Computed values

1. CCo$_3$Mn (Pm$\bar{3}$m): DFT (r2SCAN) log moment slope with log volume 0.60, hydrostatic bulk modulus 211 GPa
2. B$_2$Fe (P6$_3$/mmc): DFT (r2SCAN) mean interband ε2 from 800 to 2500 nm 24